Computed values

Mn2FeNi (P4/mmm)
functional: MEAM (force field)
lowest q = 0 optical phonon frequency ν_opt (minus sign if imaginary): 179.3 1/cm

GaSe, sheet, +2% biaxial strain in its plane
functional: LDA
remark: without LO-TO splitting
highest-frequency Γ mode without LO–TO splitting: 309 1/cm

strontium titanium tin oxide (Sr2TiSnO6) (Fm-3m)
functional: PBEsol
density ρ: 5.780 g/cc
average nearest-neighbor distance: 2.124 Å
cell length a: 7.953 Å
⟨d_NN⟩ (Ti site, 6-fold coordination): 1.940 Å

cesium vanadium bromide (CsVBr3) (P6_3/mmc), (0001) biaxial strain, ε = +3%
functional: PBEsol
largest local magnetic moment (spin contribution): 2.485 μB
E_strain: 4.992 meV/atom
average in-plane stress (tensile positive): 0.845 GPa
expt.: unstrained CsVBr3 (CsNiCl3 type, P63/mmc): ordered moment 1.8 μB (for V, extrapolated to 0 K, neutron diffraction)

K2GeO3 (C2/c)
functional: mBJ
remark: doubtful
reciprocal of the direction-averaged inverse hole effective mass: 6.155 m_0

L11 NiCu (R-3m)
functional: PBE
density ρ: 8.939 g/cc
average nearest-neighbor distance: 2.516 Å
cell length a: 2.516 Å
unit-cell edge length c: 12.43 Å
⟨d_NN⟩ (Ni site, 12-fold coordination): 2.523 Å

Hf2ZrTiO8 (P2)
functional: PBE+U
computed minimum direct band gap: 3.257 eV

lanthanum yttrium aluminum oxide (La2YAlO6) (P4/mmm)
functional: PBE
formation energy: -3.06 eV/atom

nickel oxide (NiO) (P4/nmm)
functional: r2SCAN+SOC
electronic density of states near the Fermi level (within about 0.4 eV): 0.696 states/eV per atom

tin scandium tantalum oxide (Sn2ScTaO6) (P4/mmm)
functional: PBE
density ρ: 6.833 g/cc
average nearest-neighbor distance: 2.150 Å
cell length a: 4.066 Å
unit-cell edge length c: 8.223 Å
⟨d_NN⟩ (Sc site, 6-fold coordination): 2.066 Å

scandium gallium sulfide (ScGaS3) (P3m1), at a pressure of 0.5 GPa
functional: r2SCAN+rVV10
volume: 21.1 Å^3/atom

tin platinum sulfide (SnPtS4) (P2/m)
functional: PBE+D3(BJ)
volume: 20.0 Å^3/atom

cobalt selenide (CoSe) (P6_3/mmc), at a pressure of 1.5 GPa
functional: PET-OMat-S (machine-learned potential)
remark: without LO-TO splitting
highest-frequency Γ mode without LO–TO splitting: 230 1/cm

ordered Na1.5Li0.5CrO3 (C2/m)
functional: PBE+U
formation energy: -2.07 eV/atom

intermetallic PrAu2Al2 (P4/nmm), (110) biaxial strain, ε = -0.75%
functional: PBEsol
magnetic moment: 0.46 Bohr magnetons per atom

SiGe (P63/mmc), +2.4% uniaxial strain along [11-20]
functional: PBE0@PBE
computed minimum direct band gap: 1.630 eV